- YSc2Rh3 (P4/mmm), Ir substituting for Rh (13-fold site), 1 in 12: r2SCAN+D3(BJ) substitution energy -0.1 eV
- full-Heusler CrCo2Ga, Ge atom occupying a Ga lattice site (Ge_Ga), 1 in every 8 substituted: LDA (remark: doubtful: it includes the strain energy of another functional's geometry) substitution energy 0.0 eV
- UNi4Al (F-43m), Tl substituting for Al, 1 in 4: LDA substitution energy 1.3 eV
- MgBiO3 (R3, no. 146), Lu atom occupying a Mg lattice site (Lu_Mg) (site 2 of 2), 1 in every 8 substituted: SCAN (remark: doubtful: it includes the strain energy of another functional's geometry) substitution energy -2.4 eV
- Ge2SiC (Pm, no. 6), P atom occupying a Si lattice site (P_Si) (next to 3 C), 1 in every 6 substituted: MACE-MPA-0 (machine-learned potential) (remark: doubtful: it relaxed to a cell whose proportions differ from the given one's by over 8%) substitution energy 0.8 eV
- YAg2Si2 (I4/mmm), Ca substituting for Y, 1 in 5: HSE06 substitution energy 0.8 eV
- LaNi6Cu6 (C2/m, no. 12), Co atom occupying a Ni lattice site (Co_Ni) (12-fold site), 1 in every 12 substituted: HSE06 (remark: doubtful) substitution energy -3.6 eV
- InAlN2 (Cm, no. 8), Zn atom occupying an Al lattice site (Zn_Al) (site 2 of 3), 1 in every 8 substituted: PET-OMat-S (machine-learned potential) substitution energy 3.4 eV
- NbMo3S7Se (Pm, no. 6), Bi atom occupying a Mo lattice site (Bi_Mo) (next to 6 S), 1 in every 6 substituted: HSE06+D3(BJ) (remark: doubtful: it includes the strain energy of another functional's geometry) substitution energy 5.6 eV
- MgLa2Y (C2/m, no. 12), Sn atom occupying a Mg lattice site (Sn_Mg), 1 in every 8 substituted: HSE06 substitution energy -1.5 eV
- La3YPt8 (Cm, no. 8), Cu atom occupying a Pt lattice site (Cu_Pt) (site 1 of 4), 1 in every 24 substituted: PET-OMat-S (machine-learned potential) substitution energy 1.1 eV
- Au3In3Sb (R-3, no. 148), Cd atom occupying an In lattice site (Cd_In), 1 in every 12 substituted: HSE06 (remark: doubtful: it includes the strain energy of another functional's geometry) substitution energy 0.0 eV
- Y3Zn2Ga4 (C2/m, no. 12), Cd atom occupying a Ga lattice site (Cd_Ga) (next to 2 Ga and 1 Zn), 1 in every 12 substituted: HSE06 substitution energy 0.8 eV
- La3Y2Se6 (C2/m, no. 12), S atom occupying a Se lattice site (S_Se) (next to 3 Y), 1 in every 18 substituted: r2SCAN+SOC (remark: doubtful: it includes the strain energy of another functional's geometry) substitution energy -0.3 eV
- rock-salt columbium carbide (Fm-3m, no. 225), Na atom occupying a Nb lattice site (Na_Nb), 1 in every 16 substituted: MACE-MPA-0 (machine-learned potential) substitution energy 3.7 eV
- Ti6IrBi (Pm-3), Co substituting for Ir, 1 in 4: r²SCAN substitution energy 2.4 eV
- TiTa2Mo6 (P-31m), Mn substituting for Mo, 1 in 18: r²SCAN substitution energy 0.9 eV
- VFe6Ga (P4/mmm), Zn substituting for Ga, 1 in 4: PET-OMat-S (machine-learned potential) substitution energy 0.6 eV
- CdI2-type stannic selenide, Pd atom occupying a Sn lattice site (Pd_Sn), 1 in every 9 substituted: HSE06 (remark: doubtful: it includes the strain energy of another functional's geometry) substitution energy 0.2 eV
- D03-ordered triiron aluminide, Sc atom occupying a Fe lattice site (Sc_Fe) (next to 4 Al and 4 Fe), 1 in every 24 substituted: SevenNet-0 (machine-learned potential) substitution energy 0.4 eV
- TaSnSSe3 (P3m1, no. 156), I atom occupying a S lattice site (I_S), 1 in every 4 substituted: rev-vdW-DF2 substitution energy -0.1 eV
- copper germanium sulphide (Cu2GeS3) (Imm2, no. 44), Te atom occupying a S lattice site (Te_S) (next to 2 Cu and 2 Ge), 1 in every 15 substituted: GAM (remark: doubtful: it includes the strain energy of another functional's geometry) substitution energy 0.6 eV
- rock-salt gallium mononitride, vanadium atom occupying a Ga lattice site, 1 in every 16 substituted: PET-OMat-S (machine-learned potential) substitution energy -0.8 eV
- β-magnesium molybdate (C2/m, no. 12), Ti atom occupying a Mg lattice site (Ti_Mg) (site 2 of 2), 1 in every 4 substituted: LDA (remark: doubtful: it includes the strain energy of another functional's geometry) substitution energy 0.7 eV